First-principles data

[PBEsol] Pt1 S4 Zr1, two-dimensional (2D) nanosheet: mean distance to the nearest neighbour = 2.436 Å, height between the outermost atoms = 3.001 Å, lattice constant a = 3.584 Å, lattice constant b = 5.819 Å, mean distance from the Zr site to its 6 nearest neighbours = 2.547 Å
[PBEsol] Al1 As6 Ga5 [Cm]: mean distance from the As site to its 4 nearest neighbours = 2.454 Å
[r2SCAN] hafnium diselenide (HfSe2) [Fm-3m]: volume = 23.2 Å³ per atom
[PBEsol] Al1 As2 In2 Sb1 [P3m1], -0.8% biaxial strain in the (0001) plane: lattice constant a = 4.275 Å, lattice constant c = 10.64 Å, density = 5.208 g/cm³, mean distance to the nearest neighbour = 2.577 Å, shortest distance from Sb to its first shell of neighbours = 2.730 Å, longest distance from Sb to its first shell of neighbours = 2.802 Å